DFT results

Calculations on Pb3SrSe4 (Cmmm, orthorhombic) with GGA-PBEsol (remark: without LO-TO splitting) yield an ω_max(Γ) of 149 cm⁻¹.

Calculations on ordered In0.5Ga0.25Al0.25P (R3m, rhombohedral) with GGA-PBEsol yield a lowest optical phonon frequency at Γ (imaginary shown as negative) of 46.09 cm⁻¹, an orientation-averaged phonon thermal conductivity at 300 K of 32.11 W/m·K, a 300 K lattice thermal conductivity (LTC) transverse to the c axis of 36.21 W/m·K and an average lattice thermal conductivity of the isotopically pure crystal at 300 K of 32.52 W/m·K.

With GGA-PBEsol, we obtain for ordered BeZnSe1.5Te0.5 (R3m, rhombohedral) (remark: without LO-TO splitting) an ω_max(Γ) of 541 cm⁻¹.

Calculations on Ga2InPSb2 (P3m1, trigonal) with r²SCAN yield a mean atomic volume of 27.9 Å³ per atom.

With GGA-PBEsol, we obtain for Ta2SiP (P4mm, tetragonal) (on the lattice of W2SiP) a density of states N(E) averaged over approximately EF ± 0.2 eV of 0.424 states/eV per atom, a Fermi-surface average of vF of 4.723 10⁵ m/s, a polarization-averaged intraband plasma energy of 4.767 eV, an unscreened plasma energy in the basal plane of 5.371 eV, a free-carrier plasma energy in the c direction of 3.236 eV and an orientationally averaged ρλ figure of merit of 11.80 10⁻¹⁶ Ω m².

Calculations on ZnSbAs2 (Cm, monoclinic) with r²SCAN yield a calculated electronic band gap of 0.00 eV.

With r2SCAN+D3(BJ), we obtain for Hf2ZrS3Se3 (P3m1) (remark: without LO-TO splitting) an ω_max(Γ) of 330 cm⁻¹.

With PET-MAD-S 1.6 (machine-learned potential), we obtain for BeCdSSe (P3m1, trigonal) a bulk modulus B0 of 64 GPa.

Calculations on SnHf3H (Pm-3m, cubic) with BEEF-vdW (remark: without LO-TO splitting) yield an ω_max(Γ) of 825 cm⁻¹.

Calculations on CdPd2Zr (Fm-3m, cubic) (on the lattice of ZrPd2In) with LDA yield a density of states N(E) averaged over approximately EF ± 0.2 eV of 0.636 states/eV per atom and a Fermi-surface average of vF of 5.007 10⁵ m/s.

Calculations on ScSb3Se4TeS (Pm) with r2SCAN+D3(BJ)-ATM yield a formation energy of -0.64 eV atom⁻¹.

With r2SCAN+D3(BJ)-ATM+SOC, we obtain for HfSeTe (P3m1, trigonal) a mean atomic volume of 28.1 Å³ per atom.